First-principles data

| Crystal | Space group | Case | Theory | Remark | Volume change per B atom (from the pure host) [Å³] |
|---|---|---|---|---|---|
| Ge | Fd-3m | ordered alloy with B on 1 of 16 Ge sites, F-43m Ge15B simulation cell, zero net charge | r²SCAN | good to about 1 Å³ | -21.5 |